Computed values

ordered Sn0.6Ge0.4 [F222, No. 22] | r²SCAN | cell parameter a: 6.214 Å | cell parameter along the b axis: 6.215 Å | cell length c: 31.16 Å
Au4In3SnSb4 [Cm, No. 8], Ag on the In site (next to 4 Au, 3 Sb and 3 Sn), 1-in-9 replacement | r²SCAN | cell parameter a: 8.051 Å | cell parameter along the b axis: 4.650 Å | cell length c: 16.29 Å | average distance from the dopant site to its 10 nearest neighbors: 3.109 Å | relative change in volume per atom: -0.993 %
NaLiMnBr2Cl2 [Pm, No. 6] | PBEsol (remark: doubtful) | directional harmonic mean hole mass ⟨1/m_h*⟩⁻¹: 1.844 mₑ
ZnInAsTe (11-20) [R3m, No. 160], film thickness 8.6 Å | HSE06 | ionization potential (IP): 5.5 eV
Hf3Ge2 [P4/mbm, No. 127], Mg on the Ge site, 1-in-12 replacement | vdW-DF-cx (remark: doubtful: it includes the strain energy of another functional's geometry) | substitution energy E_sub: 2.9 eV
Mg4Ag3 [R-3], neutral Mg vacancy (next to 7 Ag and 7 Mg), 28-atom cell | r²SCAN | density of states N(E) averaged over approximately E_F ± 0.4 eV: 0.305 states/eV per atom
Y3Pt2Ni [P4/mmm, No. 123] | optPBE-vdW | elastic stiffness constant C33: 163.0 GPa | elastic stiffness constant C44: 34.88 GPa | Poisson's ratio (Voigt–Reuss–Hill average): 0.333
RuNi2Al3 (101) [P4/mmm, No. 123], film thickness 5.6 Å | rMS-RPBEl | electron work function: 4.3 eV